{"formula": "KZnP", "sg": "P6₃/mmc, No. 194", "case": "temperature: 300", "xc": "r2SCAN meta-GGA", "phonon thermal conductivity κ_ph in the direction where it is highest, from the Boltzmann equation with r2SCAN at 300 K [W m⁻¹ K⁻¹]": 8.18, "smallest principal value of the lattice thermal conductivity tensor at 300 K calculated with the r²SCAN functional [W m⁻¹ K⁻¹]": 2.65, "κ_L,max/κ_L,min (r2SCAN, 300 K)": 3.1, "isotope-pure κ_ph at T = 300 K, averaged over directions (BTE, r2SCAN) [W m⁻¹ K⁻¹]": 6.63, "mean relative spectral width of the phonon modes at 300 K from Boltzmann transport theory at the r²SCAN level [%]": 1.0, "MFP below which phonons contribute 50% of κ_lat at 300 K (r²SCAN, BTE) [nm]": 20.6}
{"formula": "Zr3GeO8", "sg": "I-42m", "xc": "r2SCAN meta-GGA", "isotope-pure κ_ph at T = 300 K, averaged over directions (BTE, r2SCAN) [W m⁻¹ K⁻¹]": 4.51, "four-phonon scattering rate of heat-carrying phonons normalized to their total rate at 300 K (Boltzmann equation, r2SCAN functional) [%]": 9}
{"formula": "TaNbSe₂Cl₂", "sg": "Pmn2₁, No. 31", "xc": "optB86b-vdW", "magnetic moment per atom [Bohr magnetons per atom]": 0.00}
{"formula": "Ni₃Bi₂S₂", "sg": "C2/m, No. 12", "xc": "r2SCAN meta-GGA", "ΔE_f [eV/atom]": -0.32}
{"formula": "Sb₂TeI₂O₁₅", "sg": "R3c, No. 161", "xc": "r2SCAN+rVV10", "computed band-gap energy [eV]": 1.77}
{"formula": "BaTaO₃", "sg": "Pm3̄m, No. 221", "xc": "GGA-PBEsol", "ρ_el-ph (T = 300 K, lowest-resistivity direction) [μΩ-cm]": 8.67, "resistivity anisotropy ρ_max/ρ_min": 1.00, "line resistivity at 8 nm linewidth and 300 K (square cross-section) [μΩ-cm]": 18.5}
{"formula": "Nd14Ti15O39S12", "sg": "Pmm2", "xc": "r2SCAN meta-GGA", "high-frequency relative permittivity": 5.91, "wavenumber of the softest optical phonon [cm⁻¹]": 30, "highest zone-centre vibrational frequency including the LO shift [cm⁻¹]": 1036, "maximum principal refractive index n_max": 2.45, "maximum principal value of the titanium Born effective charge tensor [e]": 7.09}
{"formula": "KBe₂F₅", "sg": "P321, No. 150", "xc": "r2SCAN meta-GGA", "high-frequency relative permittivity": 1.85}
{"formula": "SrAlSiF", "sg": "P3m1, No. 156", "xc": "r2SCAN meta-GGA", "volume [Å³/atom]": 20.5}
{"formula": "Na₂ZrSe₃", "sg": "C2/m, No. 12", "xc": "r2SCAN+rVV10", "remark": "without LO-TO splitting", "maximum zone-center phonon frequency (no LO-TO splitting) [cm⁻¹]": 244}
{"formula": "CaBiO₂Cl", "sg": "Cmcm, No. 63", "xc": "r2SCAN meta-GGA", "crystallographic density D_x [g/cm3]": 5.63, "cohesive energy (E_coh) [eV/atom]": 4.48}
{"formula": "La2CBr", "sg": "P-3m1", "xc": "r2SCAN meta-GGA", "ΔE_f [eV/atom]": -1.08}
{"formula": "I-Cu2WS4", "sg": "I-42m", "xc": "a calculation of effective masses (r2SCAN on HSE06+D3's structure, without spin-orbit coupling)", "smallest principal effective mass of holes [m_e]": 1.09, "hole effective mass in the heaviest direction [m_e]": 1.60, "separation ΔE between the top valence band and the next lower band at the hole band edge [eV]": 0.10, "smallest splitting between the lowest and next conduction bands near the conduction band minimum [eV]": 0.06, "minimum VB1–VB2 splitting over states near the VBM [eV]": 0.00, "energy of the lowest opposite-spin conduction state above the conduction band minimum [eV]": 0.00}
{"formula": "GaRhO₃", "sg": "P6₃/mmc, No. 194", "case": "temperature: 300", "xc": "Boltzmann equation in r2SCAN", "average lattice thermal conductivity at 300 K (r2SCAN) [W m⁻¹ K⁻¹]": 65.1, "minimum principal component of κ_ph(300 K) from the BTE at the r²SCAN level [W m⁻¹ K⁻¹]": 32.47, "anisotropy factor κ_lat(max)/κ_lat(min) at T = 300 K from the BTE with the r2SCAN meta-GGA": 2.51, "mean relative spectral width of the phonon modes at 300 K from Boltzmann transport theory at the r²SCAN level [%]": 0.5, "coherence fraction κ_C/(κ_P + κ_C) at 300 K from r2SCAN BTE calculations [%]": 0.0}
{"formula": "baddeleyite-type titanium(IV) oxide", "case": "temperature: 300", "xc": "Boltzmann equation in r2SCAN", "average lattice thermal conductivity at 300 K (r2SCAN) [W m⁻¹ K⁻¹]": 9.6, "minimum principal component of κ_ph(300 K) from the BTE at the r²SCAN level [W m⁻¹ K⁻¹]": 9.09, "anisotropy factor κ_lat(max)/κ_lat(min) at T = 300 K from the BTE with the r2SCAN meta-GGA": 1.11, "mean relative spectral width of the phonon modes at 300 K from Boltzmann transport theory at the r²SCAN level [%]": 1.8, "coherence fraction κ_C/(κ_P + κ_C) at 300 K from r2SCAN BTE calculations [%]": 7, "measured": "TiO2 (phase not stated): thermal conductivity = 9 W/(m K) (approximate value)"}
{"formula": "BaNiN", "sg": "P4₂/mmc, No. 131", "xc": "r2SCAN+rVV10", "ΔE_f [eV/atom]": -0.56}
{"formula": "NaSrBiI₂", "sg": "P4/nmm, No. 129", "xc": "r2SCAN, for the best-conducting or the mean polarisation", "energy ħω_pl of the lowest plasma resonance (highest-conductivity or mean polarisation) [eV]": 2.23}
{"formula": "SrGeOSe2", "sg": "P212121", "xc": "r2SCAN meta-GGA", "proportion of the phonon thermal conductivity due to interband tunnelling at 300 K in r2SCAN [%]": 14, "anisotropy factor κ_lat(max)/κ_lat(min) at T = 300 K from the BTE with the r2SCAN meta-GGA": 1.77, "minimum principal component of κ_ph(300 K) from the BTE at the r²SCAN level [W m⁻¹ K⁻¹]": 0.84, "r2SCAN average phonon linewidth-to-frequency ratio at 300 K [%]": 2.4, "phonon thermal conductivity κ_ph in the direction where it is highest, from the Boltzmann equation with r2SCAN at 300 K [W m⁻¹ K⁻¹]": 1.49, "MFP below which phonons contribute 50% of κ_lat at 300 K (r²SCAN, BTE) [nm]": 10.9}
{"formula": "LiCd₂BrCl₄", "sg": "Cm, No. 8", "xc": "r2SCAN+D4", "frequency of the lowest-lying optic mode at the zone centre [cm⁻¹]": 46, "highest zone-centre vibrational frequency including the LO shift [cm⁻¹]": 311, "minimum eigenvalue of the static dielectric tensor": 6.31}
{"formula": "Sc₃Ga₅O₁₂", "sg": "Ia3̄d, No. 230", "xc": "r2SCAN meta-GGA", "hole effective mass in the heaviest direction [m_e]": 4.74, "separation ΔE between the top valence band and the next lower band at the hole band edge [eV]": 0.00, "smallest splitting between the lowest and next conduction bands near the conduction band minimum [eV]": 0.16, "minimum VB1–VB2 splitting over states near the VBM [eV]": 0.00, "energy of the lowest opposite-spin conduction state above the conduction band minimum [eV]": 0.00, "energy separation between the VBM and the opposite-spin valence band edge [eV]": 0.00}
{"formula": "monoclinic silicon monoarsenide", "xc": "r2SCAN+rVV10", "static dielectric constant": 10.1}
{"formula": "Hg₂Sn₃S₈", "sg": "R3̄m, No. 166", "xc": "r2SCAN meta-GGA", "high-frequency relative permittivity": 7.80}
{"formula": "NaAgO₂", "sg": "Pnma, No. 62", "xc": "r2SCAN+rVV10", "Debye average elastic wave velocity (v_m) [km/s]": 2.67, "longitudinal sound velocity along the fastest direction [km/s]": 6.67, "minimum sound velocity over all directions [km/s]": 1.93, "polycrystalline specific acoustic impedance ρv_L [MRayl]": 24.8, "Cahill minimum thermal conductivity κ_min at 300 K [W m⁻¹ K⁻¹]": 0.90}
{"formula": "K₃TbCl₆", "sg": "R3, No. 146", "xc": "r2SCAN, of the electrons alone, at long wavelengths", "refractive index (RI)": 1.536, "refractive index anisotropy (Δn)": 0.005}
{"formula": "NaLiMg₂H₆", "sg": "R3, No. 146", "xc": "GGA-PBEsol", "volume [Å³/atom]": 10.3}
{"formula": "Ba₃Ge₃F₂", "sg": "C2/m, No. 12", "xc": "the learned potential PET-MAD, at its own relaxed structure and not DFT's", "mean atomic volume of the MLFF-optimized structure [Å³/atom]": 28.18, "MLIP formation energy (MLIP-relaxed structures) [eV/atom]": -1.968, "energy relative to competing phases from a machine-learning potential at its own optimized geometries [meV per atom]": 46}
{"formula": "NaNi₂S₃", "sg": "P3̄m1, No. 164", "xc": "r2SCAN meta-GGA", "volume [Å³/atom]": 18.2}
{"formula": "Na₂AlBS₄", "sg": "I4̄2m, No. 121", "xc": "r2SCAN meta-GGA", "magnetic moment per atom [Bohr magnetons per atom]": 0.00}
{"formula": "KBaP", "sg": "P6₃/mmc, No. 194", "xc": "r2SCAN+rVV10", "remark": "without LO-TO splitting", "maximum zone-center phonon frequency (no LO-TO splitting) [cm⁻¹]": 189}
{"formula": "Sr₂CaAg₂O₅", "sg": "Immm, No. 71", "xc": "r2SCAN+rVV10, from the optical spectrum", "ħω_p (Drude) [eV]": 2.97}
{"formula": "KAgY2S4", "sg": "R-3m", "xc": "r2SCAN meta-GGA", "effective mass of electrons [m_e]": 0.85}
{"formula": "LaAuSb₂", "sg": "P4/nmm, No. 129", "xc": "GGA-PBEsol", "ω_ln [meV]": 9.1, "λ_L (clean limit) [nm]": 55, "ξ_clean [nm]": 759, "relative width of the superconducting gap distribution on the Fermi surface [%]": 110, "λ⟨ω²⟩ [meV²]": 66}